Simulation summary

| Compound | System | Method | Remark | Maximum stable charge state [e] | Minimum stable charge state [e] |
|---|---|---|---|---|---|
| zinc-blende SiC | K_i | HSE06 | a lower state may be missing; this method missed its lab check | 1 | 0.00 |